Crystal  Space group  Case  Functional  Remark  Workfunction [eV]  measured
CuAu2Sr  R-3m  (10-10) surface, thickness t = 7.7 Å  PBEsol+D3(BJ)  -  3.6  -
TaPd6Cu5  Cmmm  (010) surface, 11.8 Å film  r²SCAN  -  4.6  -
Ni3Te2Se4  C2/m  (110) surface, 7.2 Å film  PBEsol  -  5.2  -
AuNiSb  F-43m  (110) surface, 6.4 Å film  MS-B86bl  -  4.6  -
YCa3  P4/nmm  (100) surface, thickness t = 9.4 Å  HSE06  -  2.8  -
MgIrP  Pnma  (100) surface, 12.7 Å film  PBEsol  -  4.5  -
Ag2YLa  Fm-3m  (110) surface, thickness t = 7.8 Å  HSE06  -  3.0  -
GaSb (gallium(III) antimonide)  R-3m  (10-11) surface, thickness t = 11.1 Å  LDA  -  4.6  GaSb (zincblende, F-43m): work function = 4.76 eV
Ir2Cr  Cmcm  (001) surface, thickness t = 10.6 Å  SCAN+rVV10  -  5.4  -
HfCo2B2  I4/mmm  (100) surface, 3.4 Å film  PBEsol  -  4.4  -
Hf2C  Fd-3m  (001) surface, 13.8 Å film  PBEsol  -  3.7  -
Ni2Mo  -  (001)-oriented slab, thickness ≈ 11 Å  SG4  -  4.2  -
Sc3SiSe2  C2/c  (010) surface, thickness t = 17.2 Å  TM  -  3.8  -
AlCuBaSi2  I-4m2  (100) surface, thickness t = 8.7 Å  optB86b-vdW  -  3.5  -
Ni2CoMo2Si4  P-3m1  (10-10) surface, thickness t = 6.5 Å  HSEsol  -  4.8  -
Cd2Yb  P6_3/mmc  (10-10) surface, thickness t = 10.2 Å  PBEsol  -  3.3  -
WPd3  I4/mmm  (100) surface, 7.7 Å film  TM  -  5.0  -
layered MoLiO2  R-3m  (10-10) surface, thickness t = 4.8 Å  r²SCAN  doubtful  3.5  -
Ag6InAl  R-3  (11-20) surface, 11.5 Å film  HSE06  -  4.1  -
Al2GaV5  I4/mmm  (100) surface, thickness t = 9.1 Å  HISS  -  4.4  -
Ba2Sr6Au  Fm-3m  (111) surface, 14.1 Å film  HSE03  -  2.6  -
HfPd6Zn5  Cmmm  (010) surface, 18.1 Å film  PBEsol  -  4.5  -
SnAsSe3  R3m  sheet, 2 layers  N12  -  4.8  -
RuMo2V3  P4/mmm  (110) surface, thickness t = 4.3 Å  MS0  -  4.5  -